First-principles data

1. Ta_Si substitutional defect at the Σ5 (310)[001] symmetric tilt GB in NiSi2 (fluorite), Γ = 1/0.92 atoms/nm²: RPBE (remark: not checked against measurements; the solute relaxes over 1 Å off that site) segregation energy from its most stable form, off the lattice sites beside an empty Si site, in bulk NiSi2 (negative if bound) (most stable site) -1.11 eV